Computed values

gas-phase dissociative ionization e⁻ + AlMe2(SMe) → AlMe2 + SMe⁺ + 2 e⁻; PBE0-D3(BJ)//ωB97X-D3(BJ) (remark: not checked against measurements); thermochemical threshold energy at 0 K: 12.92 eV
gas-phase dissociative ionization e⁻ + SnCl2(NMe2) → SnCl(NMe2) + Cl⁺ + 2 e⁻; r²SCAN-D4//ωB97X-D3(BJ) (remark: not checked against measurements); thermochemical threshold energy at 0 K: 15.46 eV
gas-phase negative ion formation via e⁻ + CHFI → CHI⁻ + F; ωB97M-V//ωB97X-D3(BJ) (remark: not checked against measurements); thermochemical threshold energy at 0 K: 3.15 eV
the gas-phase dissociative electron attachment e⁻ + PdBr → Pd⁻ + Br; PBE0-D3(BJ)//ωB97X-D3(BJ) (remark: not checked against measurements; includes a large, rough spin-orbit shift); thermochemical threshold energy at 0 K: 1.97 eV
dissociative ionization of gas-phase GaH2I by electron impact to give GaHI⁺ + H + 2e⁻; B2GP-PLYP-D3(BJ)//ωB97X-D3(BJ) (remark: not checked against measurements); thermochemical threshold energy at 0 K: 10.29 eV
gas-phase dissociative ionization e⁻ + n-C4H10 → nPr + CH3⁺ + 2 e⁻, parent molecule: butane; r²SCAN-D4//ωB97X-D3(BJ); thermochemical threshold energy at 0 K: 13.53 eV
gas-phase dissociative electron attachment e⁻ + InH2(NEt2) → InH2⁻ + NEt2; B2GP-PLYP-D3(BJ)//ωB97X-D3(BJ) (remark: not checked against measurements); thermochemical threshold energy at 0 K: 1.42 eV
gas-phase dissociative attachment (e + Fe(CO)2(NO)2 → NO + Fe(CO)2(NO)⁻); ωB97M-V//ωB97X-D3(BJ) (remark: not checked against measurements; spin-contaminated; a ground state's spin is unsure); thermochemical threshold energy at 0 K: -0.09 eV
the gas-phase dissociative electron attachment e⁻ + SeMe(SH) → SeMe + SH⁻; ωB97M-V//ωB97X-D3(BJ) (remark: not checked against measurements); thermochemical threshold energy at 0 K: 0.10 eV
SiH3⁺ + HfCl3 + 2e⁻ fragmentation channel of gas-phase Hf(SiH3)Cl3 under electron impact; r²SCAN-D4//ωB97X-D3(BJ) (remark: not checked against measurements); thermochemical threshold energy at 0 K: 10.84 eV
the gas-phase dissociative electron attachment e⁻ + Pt(MeCp)Me3 → PtMe3⁻ + MeCp; B2GP-PLYP-D3(BJ)//ωB97X-D3(BJ) (remark: not checked against measurements); thermochemical threshold energy at 0 K: 1.54 eV
gas-phase dissociative ionization e⁻ + GeCl3(NHMe) → GeCl2(NHMe)⁺ + Cl + 2 e⁻; PBE0-D3(BJ)//ωB97X-D3(BJ) (remark: not checked against measurements); thermochemical threshold energy at 0 K: 11.28 eV